Task: estimate the RPBE//rev-vdW-DF2 result for CN dissociation (CN* → C* + N*) on Mo(110) with atomic oxygen preadsorbed at 10.7 nm⁻² (periodic surface cell of 1.12 square nanometres) (remark: the layer has a lower arrangement that the search missed; the barrier may be far too high, as the path may not begin at the reactant's lowest pose; the surface itself rearranges; the layer rearranges into a higher form than its reference, and a lower one may exist).
Answer: activation energy (Ea) relative to the adsorbed reactant state 1.74 eV and ΔEa,app (covered − clean), with gas-phase reference states 1.18 eV

Task: estimate the RPBE ΔSCF on r2SCAN+rVV10 geometries result for a C atom (bonded to 3 H and N; one of 8 alike) of intact adsorbed Ti(NMe2)4 on adsorbate-free (111) surface of CoSi2 with Si/Co/Si as its top three atomic layers (adsorbate coverage of 0.91 per nm²) (remark: its lab check passed, but had no case like this).
Answer: C 1s binding energy (referenced to the Fermi level, calibrated to one measured line) 285.39 eV

Q: What does B3LYP-D4/C-PCM give for Si–O bond cleavage in Si(OSiH3)(OH)2-OSiH3 (a cluster model of SiO2) by HF in aqueous solution (associative pathway, 4 additional explicit waters, etchant concentration 1 mol/L) (remark: this method missed its lab check)?
A: The ΔG at 25 °C from the lower to the upper of the two points defining the ωB97M-V barrier is 64.5 kJ mol⁻¹.

Q: What does r2SCAN-D4//ωB97X-D3(BJ) give for SnI2⁻ formation by electron attachment to gas-phase SnClI2 with loss of a neutral chlorine atom (remark: not checked against measurements)?
A: The thermochemical threshold at 0 K is 0.32 eV.

Q: What does optB88-vdW//rev-vdW-DF2 give for the reaction Mo(NH3)Br4* → Mo(HBr)(NH2)Br3* on Mo/N-terminated β-Mo2N(001) (remark: this method puts whole depositions too far uphill)?
A: The reaction energy E_rxn, non-interacting separate adsorbates is 1.23 eV.

Task: estimate the r2SCAN+rVV10 with HSE06 band edges result for an Ag_Mo center in 2H-MoS2 (P63/mmc) (remark: a further charge may be stable; a charge may not be stable).
Answer: max. stable charge state q 1 e

Q: What does PBEsol (partly with r2SCAN force constants) + T-matrix and Boltzmann transport give for interstitial W in 4H-SiC (P63mc) (4H polytype, neutral, 1e20 defects/cm³, averaged over directions) (remark: the same calculation in r2SCAN missed its lab check; from a small supercell, whose images affect the defect strongly; the force constants are rough)?
A: The reduction in lattice thermal conductivity at 300 K is 77 % and the 1/κ_defective − 1/κ_pristine at 300 K is 8.0 m K/kW.

Q: What does RPBE on rescaled r2SCAN geometries give for an O_i center in tetragonal TiAlN2 (I41/amd) (O on the N site with the host atom pushed off it, p(H2O) = p(H2) = 1 bar, assuming no compound formation) (remark: not checked against measurements)?
A: The log10 of the oxygen solubility (atoms per host atom) at 100 °C is -42.5, the log10 of the oxygen solubility (atoms per host atom) at 400 °C is -24.5 and the log10 of the oxygen solubility (atoms per host atom) at 800 °C is -16.0.

Task: estimate the r2SCAN with a full core hole result for an O atom (neighbours Ga at 1.93 Å (which has 6 O), Ga at 1.95 Å (5 O), In at 2.18 Å (5 O)) in amorphous InGaZnO4 (cooled at 270 K/ps) (defect-free, quenched sample 1, 1 eV broadening, energy scale calibrated to ZnO's measured peak) (remark: such values missed their lab check; a learned potential made the glass).
Answer: leading-edge position of the O K-edge XAS at σ_abs = 0.25 Mb 531.70 eV, E_centroid (O K-edge XAS, 528–548 eV) 538.94 eV, O K-edge NEXAFS peak position (1st of 3) 533.6 eV, O K-edge NEXAFS peak energy (2nd peak out of 3) 536.7 eV and O K-edge XANES peak position (peak 3 of 3) 539.8 eV

Task: estimate the HSE06-D3(BJ)//r2SCAN+rVV10 result for the reaction O-H* + ZrCl4 → O-ZrCl3* + HCl (first ligand exchange) on α-Al2O3(0001), hydroxylated, 15.3 bridging OH groups/nm² (1.37 nm² simulation cell) (remark: r2SCAN+rVV10 missed its lab check on barriers; other bonds change too).
Answer: reverse activation barrier measured from the adsorbed final state 0.91 eV

Task: estimate the RPBE on rescaled rev-vdW-DF2 geometries result for substitutional O on one Al site 4.7 Å below the Al-terminated θ-CuAl2(001) surface (O moves off-site on relaxation) (remark: the same calculation in rev-vdW-DF2 missed its lab check on pure metals).
Answer: substitution energy ΔE_sub (O reservoir: H2O gas minus H2, Al reservoir: solid Al) -0.11 eV

Task: estimate the harmonic transition-state theory on optB88-vdW//rev-vdW-DF2 result for the reaction Ru(acac)3* → Ru(CH3C(O)CHC(CH2)O)(acac)2* + H* on Ru(0001) precovered with 12.6 Si per nm² (1.59 nm² cell, acac: acetylacetonate) (remark: the same calculation in rev-vdW-DF2 missed its lab check on clean surfaces' barriers; the surface itself rearranges; an adsorbed state may be short-lived; the layer has a lower arrangement that the search missed; the barrier may be far too high, as the path may not begin at the reactant's lowest pose; the layer rearranges into a lower form than its reference; the search may have missed a lower arrangement of the layer; only an estimate, as no saddle converged; may be too fast, as any rise to the separated fragments isn't counted).
Answer: log10 k_fwd (s⁻¹) at 200 °C 7.8, log10 k_fwd (s⁻¹) at 300 °C 8.4 and log10 k_fwd (s⁻¹) at 400 °C 8.8

Q: What does r2SCAN+rVV10 give for cation–anion codoped Pca2₁ ZrO2 (La on 3.12% of cation sites, F on 1.56% of anion sites) (zero stress, one Zr31LaO63F special quasirandom structure (SQS))?
A: The one third of the trace of the static dielectric tensor at fixed strain is 25.4, the static dielectric constant for E ∥ a (long axis), clamped cell is 21.6, the static dielectric constant along b at fixed strain is 27.2 and the static dielectric constant along the polar c axis at fixed strain is 27.4.

Task: estimate the harmonic transition-state theory on RPBE//rev-vdW-DF2 result for the elementary step SiCl4* → SiCl3* + Cl* on the Si-terminated (210) surface of HfSi (cell with b < c < a) (remark: the saddle is mainly another motion than the bond's breaking).
Answer: log10 of the backward rate constant in site⁻¹ s⁻¹ at 300 °C and unit coverages -7.9 and log10 of the reaction probability per gas-surface collision at 300 °C -9.3

Q: What does r2SCAN+rVV10 give for polar o-Hf0.5Zr0.5O2 with 6.25% of the cations replaced by Si ((001) film, biaxial strain ε = -3%, one quasi-random cation arrangement in a Hf15Zr15Si2O64 cell)?
A: The density (ρ) is 8.266 g cm⁻³ and the effective infrared-active mode frequency is 328 cm^-1.

Q: What does HSE06+rVV10 on r2SCAN+rVV10 geometries give for single K atom on freestanding 1T-PtSe2 monolayer with two Se vacancies at nearest sites on opposite faces (remark: not checked against measurements)?
A: The Eb for penetration through the sheet, from the landing site is 2.41 eV.